DFT-r2SCAN run on amorphous In-Ga-Zn oxide (In:Ga:Zn = 3:1:1), O atom (neighbours In at 2.04 Å (which has 4 O), In at 2.20 Å (5 O), In at 2.36 Å (5 O), In at 2.47 Å (6 O); 2.14 Å from the defect) at an O vacancy (charge +1; the missing O was bonded to 2 In and 1 Ga; nearest metals In at 1.7 Å, Ga at 2.0 Å, In at 2.3 Å, In at 3.0 Å and In at 3.4 Å) (remark: not checked against measurements; a learned potential made the glass; it may ionize in a larger cell; this form is never the stable one in HSE06) finished: isotropic component of the ¹⁷O hyperfine tensor = -65.2 MHz, smallest-magnitude principal component of the oxygen-17 hyperfine interaction = -56.7 MHz, ¹⁷O HFC tensor principal value of intermediate magnitude = -57.0 MHz, largest-magnitude ¹⁷O A-tensor principal component = -81.9 MHz
LAK on r2SCAN geometries run on amorphous indium gallium zinc oxide with an atomic ratio of In:Ga:Zn = 1:3:6, O atom (neighbours Ga at 1.82 Å (which has 3 O), Zn at 1.89 Å (4 O), Zn at 1.91 Å (4 O); 2.72 Å from the defect) at an O vacancy (charge +1; the missing O was bonded to 1 Ga and 3 Zn; nearest metals Ga at 1.8 Å, Zn at 1.9 Å, Zn at 2.3 Å, Zn at 2.7 Å and Zn at 3.0 Å) (remark: not checked against measurements; a learned potential made the glass; this form is never the stable one in HSE06) finished: isotropic component of the ¹⁷O hyperfine tensor = -47.1 MHz, smallest-magnitude principal component of the oxygen-17 hyperfine interaction = -34.0 MHz, ¹⁷O HFC tensor principal value of intermediate magnitude = -34.4 MHz, largest-magnitude ¹⁷O A-tensor principal component = -72.9 MHz
LAK on r2SCAN geometries run on amorphous In-Zn oxide (In:Zn = 1:3), O atom (neighbours Zn at 1.92 Å (which has 4 O), Zn at 2.02 Å (4 O), Zn at 2.04 Å (4 O), In at 2.16 Å (5 O); 2.46 Å from the defect) at interstitial H (charge 0; as H on metal; nearest metals Zn at 1.8 Å, Zn at 1.8 Å, Zn at 2.4 Å, Zn at 3.0 Å and Zn at 3.1 Å) (remark: a learned potential made the glass; the structure isn't a minimum in HSE06; this form is never the stable one in HSE06) finished: isotropic component of the ¹⁷O hyperfine tensor = -27.0 MHz, smallest-magnitude principal component of the oxygen-17 hyperfine interaction = -10.5 MHz, ¹⁷O HFC tensor principal value of intermediate magnitude = -10.7 MHz, largest-magnitude ¹⁷O A-tensor principal component = -59.8 MHz
DFT-r2SCAN run on a-GaZnO (Ga:Zn = 1:2), O atom (neighbours Zn at 1.95 Å (which has 4 O), Zn at 1.96 Å (4 O), Zn at 1.97 Å (5 O), Zn at 2.08 Å (5 O); 2.37 Å from the defect) at interstitial H (charge 0; as H on metal; nearest metals Zn at 1.9 Å, Zn at 1.9 Å, Zn at 2.8 Å, Ga at 2.9 Å and Ga at 3.4 Å) (remark: a learned potential made the glass; the structure isn't a minimum in HSE06; this form is never the stable one in HSE06) finished: isotropic component of the ¹⁷O hyperfine tensor = -55.0 MHz, smallest-magnitude principal component of the oxygen-17 hyperfine interaction = -24.0 MHz, ¹⁷O HFC tensor principal value of intermediate magnitude = -25.0 MHz, largest-magnitude ¹⁷O A-tensor principal component = -116 MHz
LAK on r2SCAN geometries run on a-GaZnO (Ga:Zn = 1:5), O atom (neighbours Ga at 1.82 Å (which has 3 O), Zn at 1.94 Å (4 O), Zn at 2.02 Å (4 O); 5.92 Å from the defect) at an O vacancy holding one H (charge 0; as H on metal; the missing O was bonded to 1 Ga and 3 Zn; nearest metals Ga at 1.7 Å, Zn at 2.2 Å, Zn at 2.3 Å, Zn at 2.7 Å and Zn at 3.3 Å) (remark: not checked against measurements; a learned potential made the glass; it may ionize in a larger cell; this form is never the stable one in HSE06) finished: isotropic component of the ¹⁷O hyperfine tensor = -49.3 MHz, smallest-magnitude principal component of the oxygen-17 hyperfine interaction = -32.3 MHz, ¹⁷O HFC tensor principal value of intermediate magnitude = -32.8 MHz, largest-magnitude ¹⁷O A-tensor principal component = -82.8 MHz
DFT-r2SCAN run on amorphous In-Ga oxide (In:Ga = 1:1), O atom (neighbours Ga at 1.83 Å (which has 3 O), In at 2.15 Å (5 O), In at 2.20 Å (6 O); 2.89 Å from the defect) at an O vacancy (charge +1; the missing O was bonded to 3 Ga; nearest metals Ga at 1.9 Å, Ga at 2.2 Å, Ga at 2.2 Å, Ga at 3.3 Å and In at 3.3 Å) (remark: not checked against measurements; a learned potential made the glass; it may ionize in a larger cell; this form is never the stable one in HSE06) finished: isotropic component of the ¹⁷O hyperfine tensor = -52.9 MHz, smallest-magnitude principal component of the oxygen-17 hyperfine interaction = -45.0 MHz, ¹⁷O HFC tensor principal value of intermediate magnitude = -45.5 MHz, largest-magnitude ¹⁷O A-tensor principal component = -68.3 MHz
LAK on r2SCAN geometries run on amorphous Ga2O3, O atom (neighbours Ga at 1.89 Å (which has 4 O), Ga at 1.89 Å (4 O), Ga at 1.90 Å (3 O); 2.52 Å from the defect) at an O vacancy holding one H (charge 0; as H on metal; the missing O was bonded to 3 Ga; nearest metals Ga at 1.7 Å, Ga at 1.9 Å, Ga at 2.5 Å, Ga at 3.3 Å and Ga at 3.3 Å) (remark: not checked against measurements; a learned potential made the glass; this form is never the stable one in HSE06) finished: isotropic component of the ¹⁷O hyperfine tensor = -67.4 MHz, smallest-magnitude principal component of the oxygen-17 hyperfine interaction = -58.4 MHz, ¹⁷O HFC tensor principal value of intermediate magnitude = -58.6 MHz, largest-magnitude ¹⁷O A-tensor principal component = -85.3 MHz
DFT-r2SCAN run on amorphous indium gallium zinc oxide with an atomic ratio of In:Ga:Zn = 1:1:2, O atom (neighbours Zn at 1.88 Å (which has 3 O), Zn at 1.95 Å (4 O), In at 2.17 Å (6 O); H at 2.28 Å; 2.28 Å from the defect) with the most spin in its sphere at interstitial H (charge 0; as H on metal; nearest metals Zn at 1.7 Å, Zn at 2.0 Å, Ga at 2.6 Å, Ga at 3.3 Å and In at 3.3 Å) (remark: a learned potential made the glass; the structure isn't a minimum in HSE06; this form is never the stable one in HSE06) finished: isotropic component of the ¹⁷O hyperfine tensor = -38.0 MHz, smallest-magnitude principal component of the oxygen-17 hyperfine interaction = 12.0 MHz, ¹⁷O HFC tensor principal value of intermediate magnitude = 12.0 MHz, largest-magnitude ¹⁷O A-tensor principal component = -137 MHz
DFT-r2SCAN run on a-GaZnO (Ga:Zn = 2:1), O atom (neighbours Ga at 1.84 Å (which has 4 O), Ga at 1.86 Å (3 O), Zn at 1.95 Å (4 O); 3.28 Å from the defect) at an O vacancy (charge +1; the missing O was bonded to 2 Ga and 1 Zn; nearest metals Ga at 1.9 Å, Zn at 2.0 Å, Ga at 2.2 Å, Ga at 3.2 Å and Ga at 3.5 Å) (remark: not checked against measurements; a learned potential made the glass; this form is never the stable one in HSE06) finished: isotropic component of the ¹⁷O hyperfine tensor = -46.9 MHz, smallest-magnitude principal component of the oxygen-17 hyperfine interaction = -37.9 MHz, ¹⁷O HFC tensor principal value of intermediate magnitude = -38.1 MHz, largest-magnitude ¹⁷O A-tensor principal component = -64.6 MHz
HSE06 on r2SCAN geometries run on a-GaZnO (Ga:Zn = 5:1), O atom (neighbours Ga at 1.77 Å (which has 4 O), Ga at 1.85 Å (4 O); 2.72 Å from the defect) at an O vacancy holding one H (charge 0; as H on metal; the missing O was bonded to 3 Ga; nearest metals Ga at 1.7 Å, Ga at 2.2 Å, Ga at 2.3 Å, Zn at 3.2 Å and Ga at 3.5 Å) (remark: not checked against measurements; a learned potential made the glass; this form is never the stable one in HSE06) finished: isotropic component of the ¹⁷O hyperfine tensor = -20.1 MHz, smallest-magnitude principal component of the oxygen-17 hyperfine interaction = -12.0 MHz, ¹⁷O HFC tensor principal value of intermediate magnitude = -12.0 MHz, largest-magnitude ¹⁷O A-tensor principal component = -36.3 MHz
DFT-r2SCAN run on a-InGaO (In:Ga = 1:2), O atom (neighbours Ga at 1.86 Å (which has 3 O), Ga at 1.89 Å (4 O), In at 2.20 Å (6 O); 3.07 Å from the defect) at an O vacancy (charge +1; the missing O was bonded to 4 Ga; nearest metals Ga at 1.9 Å, Ga at 2.3 Å, Ga at 2.3 Å, Ga at 2.4 Å and Ga at 3.2 Å) (remark: not checked against measurements; a learned potential made the glass; this form is never the stable one in HSE06) finished: isotropic component of the ¹⁷O hyperfine tensor = -32.2 MHz, smallest-magnitude principal component of the oxygen-17 hyperfine interaction = -19.6 MHz, ¹⁷O HFC tensor principal value of intermediate magnitude = -19.8 MHz, largest-magnitude ¹⁷O A-tensor principal component = -57.2 MHz
HSE06 on r2SCAN geometries run on low-density a-InGaZnO4 (ρ = 4.75 g/cm³), O atom (neighbours Zn at 1.86 Å (which has 3 O), Zn at 1.95 Å (4 O), In at 2.05 Å (5 O); 2.68 Å from the defect) at interstitial H (charge 0; as H on metal; nearest metals Zn at 1.6 Å, In at 2.1 Å, Zn at 3.2 Å, In at 3.5 Å and Ga at 3.6 Å) (remark: a learned potential made the glass; the structure isn't a minimum in HSE06; this form is never the stable one in HSE06) finished: isotropic component of the ¹⁷O hyperfine tensor = -17.3 MHz, smallest-magnitude principal component of the oxygen-17 hyperfine interaction = 5.1 MHz, ¹⁷O HFC tensor principal value of intermediate magnitude = 6.0 MHz, largest-magnitude ¹⁷O A-tensor principal component = -62.9 MHz
HSE06 on r2SCAN geometries run on a-InGaO (In:Ga = 2:1), O atom (neighbours Ga at 1.86 Å (which has 4 O), In at 2.14 Å (5 O), In at 2.24 Å (7 O), In at 2.26 Å (4 O); 2.97 Å from the defect) at an O vacancy (charge +1; the missing O was bonded to 2 In and 1 Ga; nearest metals In at 1.8 Å, In at 2.1 Å, Ga at 2.6 Å, Ga at 3.2 Å and Ga at 3.4 Å) (remark: not checked against measurements; a learned potential made the glass; this form is never the stable one in HSE06) finished: isotropic component of the ¹⁷O hyperfine tensor = -44.9 MHz, smallest-magnitude principal component of the oxygen-17 hyperfine interaction = -37.4 MHz, ¹⁷O HFC tensor principal value of intermediate magnitude = -37.6 MHz, largest-magnitude ¹⁷O A-tensor principal component = -59.6 MHz
DFT-r2SCAN run on amorphous indium gallium zinc oxide with an atomic ratio of In:Ga:Zn = 1:2:1, O atom (neighbours In at 2.12 Å (which has 5 O), In at 2.14 Å (5 O), Zn at 2.14 Å (5 O), In at 2.23 Å (6 O); 3.18 Å from the defect) at an O vacancy (charge +1; the missing O was bonded to 1 In, 2 Ga and 1 Zn; nearest metals Ga at 1.8 Å, In at 1.9 Å, Ga at 2.5 Å, Zn at 2.6 Å and Ga at 3.8 Å) (remark: not checked against measurements; a learned potential made the glass; this form is never the stable one in HSE06) finished: isotropic component of the ¹⁷O hyperfine tensor = -27.1 MHz, smallest-magnitude principal component of the oxygen-17 hyperfine interaction = -17.2 MHz, ¹⁷O HFC tensor principal value of intermediate magnitude = -17.3 MHz, largest-magnitude ¹⁷O A-tensor principal component = -46.7 MHz
DFT-r2SCAN run on amorphous indium gallium zinc oxide with an atomic ratio of In:Ga:Zn = 4:2:3, O atom (neighbours In at 2.18 Å (which has 5 O), In at 2.20 Å (6 O), In at 2.28 Å (4 O), In at 2.30 Å (6 O); 5.05 Å from the defect) at an O vacancy (charge +1; the missing O was bonded to 2 In and 2 Zn; nearest metals In at 2.0 Å, Zn at 2.2 Å, Zn at 2.6 Å, In at 3.2 Å and In at 3.5 Å) (remark: not checked against measurements; a learned potential made the glass; it may ionize in a larger cell; this form is never the stable one in HSE06) finished: isotropic component of the ¹⁷O hyperfine tensor = -86.0 MHz, smallest-magnitude principal component of the oxygen-17 hyperfine interaction = -79.0 MHz, ¹⁷O HFC tensor principal value of intermediate magnitude = -79.0 MHz, largest-magnitude ¹⁷O A-tensor principal component = -102 MHz
DFT-r2SCAN run on amorphous In-Ga-Zn oxide (In:Ga:Zn = 1:3:2), O atom (neighbours Ga at 1.93 Å (which has 5 O), Ga at 1.93 Å (5 O), In at 2.09 Å (5 O); 3.69 Å from the defect) at an O vacancy (charge +1; the missing O was bonded to 1 In, 1 Ga and 1 Zn; nearest metals In at 2.3 Å, Zn at 2.3 Å, Ga at 2.6 Å, Zn at 3.2 Å and Ga at 3.6 Å) (remark: not checked against measurements; a learned potential made the glass; it may ionize in a larger cell; this form is never the stable one in HSE06) finished: isotropic component of the ¹⁷O hyperfine tensor = -50.0 MHz, smallest-magnitude principal component of the oxygen-17 hyperfine interaction = -37.9 MHz, ¹⁷O HFC tensor principal value of intermediate magnitude = -38.1 MHz, largest-magnitude ¹⁷O A-tensor principal component = -74.0 MHz
LAK on r2SCAN geometries run on a-GaZnO (Ga:Zn = 1:1), O atom (neighbours Ga at 1.90 Å (which has 4 O), Ga at 1.91 Å (3 O), Zn at 2.04 Å (4 O), Zn at 2.30 Å (5 O); 2.41 Å from the defect) at an O vacancy (charge +1; the missing O was bonded to 2 Ga and 1 Zn; nearest metals Ga at 1.6 Å, Zn at 2.6 Å, Ga at 2.7 Å, Ga at 3.1 Å and Zn at 3.2 Å) (remark: not checked against measurements; a learned potential made the glass; this form is never the stable one in HSE06) finished: isotropic component of the ¹⁷O hyperfine tensor = -98.0 MHz, smallest-magnitude principal component of the oxygen-17 hyperfine interaction = -88.0 MHz, ¹⁷O HFC tensor principal value of intermediate magnitude = -88.0 MHz, largest-magnitude ¹⁷O A-tensor principal component = -118 MHz
LAK on r2SCAN geometries run on amorphous indium gallium zinc oxide with an atomic ratio of In:Ga:Zn = 2:3:1, O atom (neighbours In at 2.12 Å (which has 5 O), In at 2.22 Å (5 O), In at 2.24 Å (6 O), In at 2.36 Å (4 O); 3.19 Å from the defect) at an O vacancy (charge +1; the missing O was bonded to 1 In and 2 Ga; nearest metals Ga at 1.8 Å, In at 1.9 Å, Ga at 2.8 Å, Ga at 3.2 Å and Ga at 3.6 Å) (remark: not checked against measurements; a learned potential made the glass; this form is never the stable one in HSE06) finished: isotropic component of the ¹⁷O hyperfine tensor = -45.8 MHz, smallest-magnitude principal component of the oxygen-17 hyperfine interaction = -34.7 MHz, ¹⁷O HFC tensor principal value of intermediate magnitude = -34.9 MHz, largest-magnitude ¹⁷O A-tensor principal component = -67.8 MHz
DFT-r2SCAN run on amorphous indium gallium zinc oxide with an atomic ratio of In:Ga:Zn = 2:1:2, O atom (neighbours Ga at 1.90 Å (which has 3 O), In at 2.19 Å (6 O), In at 2.20 Å (6 O), Zn at 2.42 Å (6 O); 3.03 Å from the defect) at an O vacancy (charge +1; the missing O was bonded to 3 In and 1 Ga; nearest metals Ga at 1.8 Å, In at 2.4 Å, In at 2.4 Å, In at 2.5 Å and Ga at 3.6 Å) (remark: not checked against measurements; a learned potential made the glass; this form is never the stable one in HSE06) finished: isotropic component of the ¹⁷O hyperfine tensor = -34.7 MHz, smallest-magnitude principal component of the oxygen-17 hyperfine interaction = -24.9 MHz, ¹⁷O HFC tensor principal value of intermediate magnitude = -25.1 MHz, largest-magnitude ¹⁷O A-tensor principal component = -54.3 MHz
HSE06 on r2SCAN geometries run on a-InGaO (In:Ga = 3:1), O atom (neighbours Ga at 1.92 Å (which has 4 O), Ga at 1.92 Å (3 O), In at 2.39 Å (7 O), In at 2.44 Å (6 O); 3.07 Å from the defect) at an O vacancy (charge +1; the missing O was bonded to 2 In and 1 Ga; nearest metals Ga at 1.8 Å, In at 2.5 Å, In at 2.6 Å, Ga at 2.9 Å and In at 3.6 Å) (remark: not checked against measurements; a learned potential made the glass; it may ionize in a larger cell; this form is never the stable one in HSE06) finished: isotropic component of the ¹⁷O hyperfine tensor = -45.5 MHz, smallest-magnitude principal component of the oxygen-17 hyperfine interaction = -35.2 MHz, ¹⁷O HFC tensor principal value of intermediate magnitude = -35.5 MHz, largest-magnitude ¹⁷O A-tensor principal component = -65.8 MHz
DFT-r2SCAN run on amorphous indium gallium zinc oxide with an atomic ratio of In:Ga:Zn = 1:4:1, O atom (neighbours Ga at 1.88 Å (which has 4 O), Ga at 1.88 Å (4 O), In at 2.16 Å (5 O); 2.19 Å from the defect) at an O vacancy (charge +1; the missing O was bonded to 1 In and 2 Ga; nearest metals Ga at 1.8 Å, Ga at 1.9 Å, In at 2.2 Å, Ga at 3.0 Å and Ga at 3.2 Å) (remark: not checked against measurements; a learned potential made the glass; this form is never the stable one in HSE06) finished: isotropic component of the ¹⁷O hyperfine tensor = -68.0 MHz, smallest-magnitude principal component of the oxygen-17 hyperfine interaction = -48.0 MHz, ¹⁷O HFC tensor principal value of intermediate magnitude = -49.0 MHz, largest-magnitude ¹⁷O A-tensor principal component = -107 MHz
HSE06 on r2SCAN geometries run on a-InZnO (In:Zn = 1:2), O atom (neighbours Zn at 1.97 Å (which has 4 O), Zn at 2.01 Å (3 O), In at 2.21 Å (5 O), In at 2.27 Å (6 O); 3.26 Å from the defect) at an O vacancy (charge +1; the missing O was bonded to 3 Zn; nearest metals Zn at 1.7 Å, Zn at 1.8 Å, Zn at 2.1 Å, Zn at 2.9 Å and Zn at 3.2 Å) (remark: not checked against measurements; a learned potential made the glass; it may ionize in a larger cell; this form is never the stable one in HSE06) finished: isotropic component of the ¹⁷O hyperfine tensor = -54.9 MHz, smallest-magnitude principal component of the oxygen-17 hyperfine interaction = -46.7 MHz, ¹⁷O HFC tensor principal value of intermediate magnitude = -47.0 MHz, largest-magnitude ¹⁷O A-tensor principal component = -71.0 MHz
DFT-r2SCAN run on a-InGaO (In:Ga = 1:5), O atom (neighbours Ga at 1.84 Å (which has 3 O), Ga at 1.89 Å (4 O), Ga at 1.99 Å (5 O); 2.83 Å from the defect) at an O vacancy (charge +1; the missing O was bonded to 3 Ga; nearest metals Ga at 1.8 Å, Ga at 1.8 Å, Ga at 2.0 Å, Ga at 3.3 Å and Ga at 3.5 Å) (remark: not checked against measurements; a learned potential made the glass; this form is never the stable one in HSE06) finished: isotropic component of the ¹⁷O hyperfine tensor = -55.2 MHz, smallest-magnitude principal component of the oxygen-17 hyperfine interaction = -44.8 MHz, ¹⁷O HFC tensor principal value of intermediate magnitude = -45.7 MHz, largest-magnitude ¹⁷O A-tensor principal component = -75.0 MHz
HSE06 on r2SCAN geometries run on amorphous In-Ga-Zn oxide (In:Ga:Zn = 5:1:6), O atom (neighbours Zn at 1.94 Å (which has 4 O), Zn at 2.07 Å (5 O), Zn at 2.15 Å (5 O), In at 2.19 Å (5 O); 2.54 Å from the defect) at interstitial H (charge 0; as H on metal; nearest metals Zn at 1.8 Å, Zn at 1.8 Å, Zn at 1.8 Å, In at 2.9 Å and Zn at 3.3 Å) (remark: a learned potential made the glass; the structure isn't a minimum in HSE06; this form is never the stable one in HSE06) finished: isotropic component of the ¹⁷O hyperfine tensor = -28.0 MHz, smallest-magnitude principal component of the oxygen-17 hyperfine interaction = -2.0 MHz, ¹⁷O HFC tensor principal value of intermediate magnitude = -2.2 MHz, largest-magnitude ¹⁷O A-tensor principal component = -79.8 MHz